DFT results

r²SCAN run on IrCo3Ti4As4 [P-43m, No. 215] finished: mean electron effective mass = 2.05 m_e
HSE06 run on Zn3Se2Te [Imm2, No. 44], Sb incorporated on the Se sublattice (SbSe), 1-in-10 replacement finished: calculated widest gap near the Fermi level = 1.818 eV, calculated gap between filled and empty levels = 0.000 eV
HISS+SOC run on rhombohedral strontium uranate (remark: doubtful) finished: mean electron effective mass = 4.76 m_e
r²SCAN run on Zr3Nb4N7 [Cm], neutral Zr vacancy (site 1 of 3), 42-atom cell finished: mean outward shift of the defect site's first shell of neighbours = 0.077 Å, largest shift of a host atom = 0.237 Å
PBEsol+D3 run on PbCdP2 [I-42d, No. 122] finished: volume = 25.7 Å³/atom
r2SCAN+D4 run on Mg4Zn4S5Te3 [P3m1], P substituting for S (site 3 of 5), 1 in 15 finished: calculated widest gap near the Fermi level = 0.783 eV, calculated gap between filled and empty levels = 0.000 eV
PBEsol run on Au6LaSi2 [P4/mmm, No. 123] finished: density of states within about 0.4 eV of the Fermi level = 0.334 states/eV per atom
PET-OMAD-S (machine-learned potential) run on ordered Mg0.5Zn0.5WO4 [P2, No. 3] finished: volume = 11.0 Å³/atom